| Crystal | Space group | Case | Method | Remark | Result |
|---|---|---|---|---|---|
| orthorhombic ZrW3Si4 | Pmm2 | ε_[010] = -0.5%, uniaxial | PET-OMAD-S (machine-learned potential) | - | elastic strain energy 0.165 meV atom⁻¹; uniaxial stress (+ tensile, − compressive) -0.007 GPa |
| rhombohedral SiGe | R-3m | biaxially strained by +1% in the (10-10) plane | PBE | - | elastic strain energy 2.317 meV atom⁻¹; avg. in-plane stress (+ = tension) 1.654 GPa |
| orthorhombic BPS4 | I222 | biaxially strained by +3.6% in the (001) plane | rev-vdW-DF2 | - | elastic strain energy 14.18 meV atom⁻¹; avg. in-plane stress (+ = tension) 3.040 GPa |
| B2 MgLa | Pm-3m | -1% biaxial strain in the (001) plane | PET-OMAD-S (machine-learned potential) | - | elastic strain energy -0.011 meV atom⁻¹; avg. in-plane stress (+ = tension) 0.017 GPa |
| NbAs | I41md | +2% biaxial strain in the (001) plane, other dimensions held | WC | - | elastic strain energy 17.72 meV atom⁻¹; avg. in-plane stress (+ = tension) 8.000 GPa |
| anatase HfO2 | I41/amd | +0.5% biaxial strain in the (001) plane | PBEsol | - | elastic strain energy 0.591 meV atom⁻¹; avg. in-plane stress (+ = tension) 1.496 GPa |
| tetragonal BaCaTi2O6 | P4/mmm | ε_[001] = -2%, uniaxial | PET-OMAD-S (machine-learned potential) | - | elastic strain energy 4.281 meV atom⁻¹; uniaxial stress (+ tensile, − compressive) -5.939 GPa |
| Mg2Zn3O5 | R3m | -3% uniaxial strain along [0001] | SevenNet-0 (machine-learned potential) | - | elastic strain energy 5.761 meV atom⁻¹; uniaxial stress (+ tensile, − compressive) -4.870 GPa |
| MoS2 | - | 2D sheet, +1.6% in-plane biaxial strain | GFN1-xTB (tight binding) | - | elastic strain energy 5.280 meV atom⁻¹; mean in-plane stress (σxx + σyy)/2 (negative in compression) 1.650 N/m |
| orthorhombic Ni2GeSi | Pmc21 | biaxially strained by -1.5% in the (001) plane | PBE | doubtful: it includes the strain energy of another functional's geometry | elastic strain energy 9.869 meV atom⁻¹ |
| B2 RuAl | - | +2% biaxial strain parallel to (111), zero out-of-plane strain | CHGNet 0.3.0 (machine-learned potential) | - | elastic strain energy 13.47 meV atom⁻¹; avg. in-plane stress (+ = tension) 7.744 GPa |
| monoclinic HfTi3O8 | C2/m | biaxially strained by +1.2% in the (001) plane | PET-OMat-S (machine-learned potential) | - | elastic strain energy 3.041 meV atom⁻¹; avg. in-plane stress (+ = tension) 3.680 GPa |
| K2NiF4-type Ba2ZrO4 | - | +3% uniaxial deformation along [110], cell otherwise fixed | PBE | - | elastic strain energy 8.257 meV atom⁻¹; uniaxial stress (+ tensile, − compressive) 5.114 GPa |
| rutile GeO2 | P42/mnm | +1.12% shear deformation between [110] and [001] | PET-OMat-S (machine-learned potential) | - | elastic strain energy 0.524 meV atom⁻¹; shear stress 1.512 GPa |
| orthorhombic Fe9PtPd2 | Cmmm | +3.6% shear deformation between [100] and [010] | PET-OMat-S (machine-learned potential) | - | elastic strain energy 0.306 meV atom⁻¹; shear stress 0.425 GPa |
| CoPd | Pm | +4.5% shear strain between [001] and [010] | PET-OMat-S (machine-learned potential) | - | elastic strain energy 4.609 meV atom⁻¹; shear stress 2.432 GPa |
| monoclinic InGaO3 | Cm | ε_[010] = -2.4%, uniaxial | PET-OMat-S (machine-learned potential) | - | elastic strain energy 4.281 meV atom⁻¹; uniaxial stress (+ tensile, − compressive) -4.389 GPa |
| hexagonal K6ZnS4 | P63mc | ε_[11-20] = +1.5%, uniaxial | PBEsol | - | elastic strain energy 0.609 meV atom⁻¹; uniaxial stress (+ tensile, − compressive) 0.497 GPa |
| monoclinic Zn3HgSe4 | Pm | biaxially strained by -1.5% in the (010) plane | MACE-MPA-0+D3(BJ) (machine-learned potential) | - | elastic strain energy 3.279 meV atom⁻¹; avg. in-plane stress (+ = tension) -1.417 GPa |
| In2GaAlO6 | R3 | -0.75% uniaxial strain along [1-100] | PBEsol | - | elastic strain energy 0.529 meV atom⁻¹; uniaxial stress (+ tensile, − compressive) -1.954 GPa |
| cassiterite (SnO2) | - | biaxially strained by +1% in the (110) plane | r2SCAN | - | elastic strain energy 4.020 meV atom⁻¹; avg. in-plane stress (+ = tension) 5.211 GPa |
| orthorhombic RbCeOSe | Pmm2 | biaxially strained by +3.6% in the (001) plane | SevenNet-l3i5 (machine-learned potential) | - | elastic strain energy 14.27 meV atom⁻¹; avg. in-plane stress (+ = tension) 1.868 GPa |
| monoclinic InGa3Al2N6 | Cm | +2% uniaxial deformation along [010], cell otherwise fixed | PET-OMAD-S+D3(BJ) (machine-learned potential) | - | elastic strain energy 4.427 meV atom⁻¹; uniaxial stress (+ tensile, − compressive) 6.082 GPa |
| InSe | - | 2D sheet, +2% in-plane biaxial strain | PBE | - | elastic strain energy 5.307 meV atom⁻¹; mean in-plane stress (σxx + σyy)/2 (negative in compression) 1.151 N/m |
| mohite (Cu2SnS3) | - | biaxially strained by -1% in the (001) plane | PBE | - | elastic strain energy 1.801 meV atom⁻¹; avg. in-plane stress (+ = tension) -1.293 GPa |
| monoclinic Al4P3As | Cm | ε_[010] = -3.6%, uniaxial | GFN1-xTB (tight binding) | - | elastic strain energy 9.180 meV atom⁻¹; uniaxial stress (+ tensile, − compressive) -3.917 GPa |
| rhombohedral Li3Fe3PdO8 | R-3m | +1.6% biaxial strain parallel to (0001), zero out-of-plane strain | MACE-MPA-0 (machine-learned potential) | - | elastic strain energy 5.493 meV atom⁻¹; avg. in-plane stress (+ = tension) 5.141 GPa |
| Cd4Hg4Te7Se | P3m1 | +2.4% biaxial strain in the (10-10) plane | SevenNet-l3i5 (machine-learned potential) | - | elastic strain energy 6.501 meV atom⁻¹; avg. in-plane stress (+ = tension) 1.205 GPa |
| 3C-SiC | - | biaxially strained by +1% in the (111) plane | PET-OMat-S (machine-learned potential) | - | elastic strain energy 3.606 meV atom⁻¹; avg. in-plane stress (+ = tension) 5.385 GPa |
| orthorhombic AlTaO4 | Cmc21 | biaxially strained by +1.5% in the (001) plane | r2SCAN | - | elastic strain energy 5.359 meV atom⁻¹; avg. in-plane stress (+ = tension) 4.822 GPa |
| orthorhombic HfNbGe4 | F222 | biaxially strained by -3% in the (001) plane | PET-MAD-S 1.6 (machine-learned potential) | - | elastic strain energy 22.46 meV atom⁻¹; avg. in-plane stress (+ = tension) -7.734 GPa |
| PtAgCu4 | Pm | +1% biaxial strain in the (001) plane | EAM (force field) | - | elastic strain energy 1.575 meV atom⁻¹; avg. in-plane stress (+ = tension) 1.897 GPa |